Computed values

## BAlN2, slab model of the (11-20) surface, ≈9-Å-thick layer with the outermost Al substituted by Sc, indices in the ordered crystal's lattice basis
DFT (PBEsol) results
CBM depth below vacuum: 1.29 eV

## stishovite (SiO2) (space group P42/mnm), (001) surface, 5.4 Å film
PBE+D4 results
CBM depth below vacuum: 3.72 eV
lab value: SiO2 (amorphous): electron affinity = 0.9 eV (300 K, approximate)

## wurtzite GaAs(10-10) surface (space group P6_3mc), slab thickness = 10.5 Å
DFT (PBEsol) results
CBM depth below vacuum: 4.08 eV
lab value: GaAs (F-43m): electron affinity = 4.07 eV (p-type)

## HfO2(100) surface (space group P4_2/nmc), slab thickness = 7.2 Å
PW91 results
CBM depth below vacuum: 2.09 eV
lab value: HfO2 (phase not stated): electron affinity = 2.7 eV

## MgO(110) surface, slab thickness = 4.5 Å
DFT (PBEsol) results
CBM depth below vacuum: 3.17 eV
lab value: MgO (Fm-3m): electron affinity = 1.2 eV

## InGa5Te5Se, 2D sheet
DFT (PBE) results
remark: doubtful
CBM depth below vacuum: 3.97 eV

## rhombohedral Al4C3(11-20) surface (space group R-3m), slab thickness = 8.3 Å
r2SCAN+D4 results
CBM depth below vacuum: 3.69 eV

## wurtzite AlP(10-10) surface, slab thickness = 13.4 Å
DFT (PBE) results
CBM depth below vacuum: 3.93 eV

## HgZn2Te3 (space group P3m1), (11-20) surface, 8.8 Å film
DFT (PBEsol) results
CBM depth below vacuum: 3.85 eV

## ZrSnS4 (space group P2/m), 2D sheet, 3-layer slab
r2SCAN+D3(BJ) results
CBM depth below vacuum: 6.38 eV

## Si3N4, slab model of the (0001) surface, around 7 angstroms thick, outermost nitrogen swapped out for arsenic
HSE06@PBE results
CBM depth below vacuum: 3.94 eV

## ordered AlP0.25As0.75(010) surface (space group Cm), slab thickness = 7.9 Å
DFT (r2SCAN) results
CBM depth below vacuum: 3.73 eV

## K2PdAs2(100) surface (space group Cmcm), slab thickness = 13.2 Å
DFT (PBE) results
CBM depth below vacuum: 2.31 eV

## KCl(001) surface, slab thickness = 9.4 Å
hybrid DFT (HSE06) results
CBM depth below vacuum: 1.01 eV
lab value: KCl (Fm-3m): electron affinity = 0.4 eV

## WS2, neutral missing sulfur atom in a sheet, calculated in a cell of 36 atoms
HSEsol results
CBM depth below vacuum: 4.17 eV

## CdIn2Se4(101) surface (space group I-42m), slab thickness = 5.2 Å
DFT (PBEsol) results
CBM depth below vacuum: 4.87 eV